Computed values

LDA predicts that RbInC2O6 [R-3] has a mean electron effective mass of 0.90 electron masses.